[PBEsol on HSE06 geometries] wurtzite ZnO (P63mc), Ga on Zn's site next to N on O's site, charge +1, spin 1/2, about Cs symmetry, nucleus: Ga with 3 O at 1.87 to 1.88 Å and 1 N at 1.89 Å, part of the defect, 1.89 Å from the atom with the most spin: ⁶⁹Ga quadrupole coupling constant = -19.0 MHz, net spin within the atom's Voronoi cell = 0.001 electrons
[r2SCAN on HSE06 geometries] alpha-quartz O2Si, Sn-Sn pair (Sn_Si–Sn_Si), charge -1, spin 1/2, about C1 symmetry, nucleus: Sn with 4 O at 1.94 to 2.03 Å, part of the defect, 2.03 Å from the atom with the most spin (remark: a lower, rearranged state exists): net spin within the atom's Voronoi cell = 0.232 electrons
[rev-vdW-DF2] Si (001) (2×1 phase, H-capped elsewhere), band of the umbrella of CH3 bonded to Si (one mode per cell) at the reacting site after the step SiH3CH3(g) → SiH3* + CH3* (at the two atoms of one dimer (bare Si and bare Ge)), 2.4 nm² cell (remark: the product may have lower forms): wave number (harmonic) = 1223 cm⁻¹
[r2SCAN] amorphous Ga-Zn-O with Ga:Zn = 2:1, Zn atom (neighbours O at 1.95, 1.98, 1.98 and 1.98 Å; nearest metal Zn at 2.96 Å; 3.92 Å from the defect) at an O vacancy (charge +1; the missing O was bonded to 2 Ga and 1 Zn; nearest metals Ga at 1.7 Å, Ga at 1.8 Å, Zn at 2.1 Å, Zn at 3.1 Å and Ga at 3.3 Å) (remark: a learned potential made the glass; this form is never the stable one in HSE06): s-projected atomic spin population (PAW sphere) = 0.005 electrons, p component of the local spin magnetization in the PAW sphere = 0.004 electrons, on-site d spin population (PAW sphere) = 0.002 electrons
[r2SCAN on HSE06 geometries] zircon-type O4SiZr, La-N pair (La_Zr–N_O), charge 0, spin 1, about Cs symmetry, nucleus: Zr with 7 O at 2.05 to 2.30 Å and 1 N at 2.29 Å, 2.29 Å from the atom with the most spin (remark: the ground state is unsure): quadrupolar coupling constant of ⁹¹Zr = -20.5 MHz, net spin within the atom's Voronoi cell = -0.022 electrons
[HSE06 on r2SCAN geometries] amorphous In-Ga-Zn oxide (In:Ga:Zn = 2:3:1), O atom (bonded to 2 In and 1 Ga; 2.93 Å from the defect) at an O vacancy (charge +2; the missing O was bonded to 1 In and 2 Ga; nearest metals Ga at 1.9 Å, Ga at 2.3 Å, In at 2.5 Å, In at 3.0 Å and Ga at 3.2 Å) (remark: such values missed their lab check; a learned potential made the glass): nuclear quadrupole coupling constant C_Q of ¹⁷O = 6.33 MHz
[HSE06] zinc-blende InP, interstitial Ni, in the lowest form on its migration path (remark: the same calculation in r2SCAN missed its lab check): relaxation volume ΔV_rel of the 0 charge state = 3.4 Å^3
[transition-state theory on r2SCAN+rVV10] clean Si(001)-2×1, reaction SnH4(g) → SnH3* + H* (dissociative adsorption) at neighbouring atoms of two dimers in one row (bare Ge and bare Ge), 2.36 nm² cell (remark: this method missed its lab check on barriers; a barrierless path may exist; a state with two lone dangling bonds may have a lower, spin-polarized form): log10 of the rate coefficient in s⁻¹ for crossing the barrier out of the adsorbed state at 400 °C = 9.5, log10 of the rate coefficient in s⁻¹ for crossing the barrier out of the adsorbed state at 600 °C = 10.0, log10 of the rate coefficient in s⁻¹ for crossing the barrier out of the adsorbed state at 800 °C = 10.4
[transition-state theory on RPBE with PBEsol's prefactor] a single Ge adatom on Ru(10-10) (remark: the same calculation in r2SCAN+rVV10 missed its lab check on barriers; the program warned about an electronic state; the slab's magnetism may be an artefact): adatom hop rate per path along the easy diffusion direction at 25 °C = 240000 s⁻¹, adatom hop rate per path along the easy diffusion direction at 100 °C = 9e+06 s⁻¹, adatom hop rate per path along the easy diffusion direction at 250 °C = 5.6e+08 s⁻¹, adatom hop rate per path along the easy diffusion direction at 400 °C = 5.6e+09 s⁻¹
[HSE06] N on O's site near the interface of amorphous Al2O3 on amorphous InGaZnO4, 6.6 Å into the amorphous InGaZnO4 from interface 2, at a site bonded to 2 Ga + 1 In + 1 Zn (remark: one site in one model): net spin polarization N↑ − N↓ in charge state +5 = 0.00 Bohr magnetons, distance from the N atom to its nearest bonded neighbor, O, in the +5 charge state = 1.220 Å, Q(N) from IAO analysis, charge state +5 = 0.35 e
[r2SCAN+rVV10] otherwise hydrogen-terminated diamond(111), reaction H2O(g) → OH* + H* (dissociative adsorption) at two neighbouring top atoms (bare C and bare C), 0.88 nm² cell (remark: this method missed its lab check on barriers; a spin crossing wasn't calculated): reverse barrier height Eb,rev = 3.50 eV
[ωB97X-D3(BJ)] gas-phase protolysis Pt(CH3)2(cod) + CH3CH(CH3)OH → Pt(CH3CH(CH3)O)(CH3)(cod) + CH4, cod: 1,5-cyclooctadiene: Pt–C interatomic distance for the bond that reacts in the first reactant = 2.06 Å, MBO of the reacting Pt–C bond in reactant 1 = 0.93, first reactant's Hirshfeld charge on platinum = 0.36 e, H–O interatomic distance for the bond undergoing reaction in the second reactant = 0.96 Å, Mayer bond order (MBO) of the reactive H–O bond in the second reactant = 0.98
[HSE06] monoclinic O2Zr, F-N pair (F_O–N_O), charge -1, spin 1/2, on the O site with 4 Zr at a mean 2.21 Å and the O site with 3 Zr at a mean 2.09 Å, about C1 symmetry, nucleus: Zr with 6 O at 2.10 to 2.30 Å and 1 F at 2.18 Å, with the most spin: net spin within the atom's Voronoi cell = 0.319 electrons, s-projected spin magnetization within the atom's PAW sphere = 0.024 electrons, integrated d spin density inside the atomic PAW sphere = 0.237 electrons, f-orbital spin population in the atom's PAW sphere = 0.001 electrons
[HSE06] N_O with added H near the a-HfO2/a-In2O3 interface, 2.3 Å into the amorphous In2O3 from interface 1 (remark: one site in one model; the glass itself may hold the carrier; the passivant doesn't stay bonded at the defect; includes a wider rearrangement of the stack; its depth differs with its charge; this method missed its lab check): (+6/0) charge transition level above the VBM of amorphous In2O3 = 1.85 eV
[r2SCAN on HSE06 geometries] HfZrO4 (Pc), Ga on Hf's site next to interstitial H, polar orthorhombic phase, Hf and Zr in alternate (001) planes, charge -1, spin 1/2, about C1 symmetry, nucleus: O with 1 Ga at 1.99 Å, 2 Zr at 2.17 to 2.21 Å and 1 Hf at 2.23 Å, 1.99 Å from the atom with the most spin (remark: this charge is never the stable one): net spin within the atom's Voronoi cell = 0.061 electrons
[RPBE on rescaled r2SCAN geometries] Al3Hf (I4/mmm), freestanding 2.88-nm-thick (001)-oriented thin film, D022 structure, 13 atomic layers, both faces Al-terminated, 300 K, current along [010] (remark: not checked against measurements): ballistic conductance per unit width G/W = 16.3 G₀/nm, Sharvin conductance per unit area = 0.434 ×10¹⁵ S/m², ballistic G/A as a fraction of the bulk value = 0.851, ratio of electrical conductivity to that of the bulk for a common constant relaxation time = 0.687